Simulation summary

With r²SCAN+rVV10, we obtain for a surface Ti atom (bonded to 5 O, and to O of the adsorbate; 0.7 Å below the adsorbate-free surface's top heavy atom; one of 3 alike) beside the adsorbed product of the step Ti(OiPr)4 → Ti(OiPr)3* + OiPr* on bare anatase TiO2(101) (coverage 0.86 per nm²) (remark: the product may have lower forms) a minimum Ti–O bond length of 1.83 Å, a length of the longest titanium–oxygen bond of 2.08 Å and a bond length between surface Ti and adsorbate O of 2.16 Å.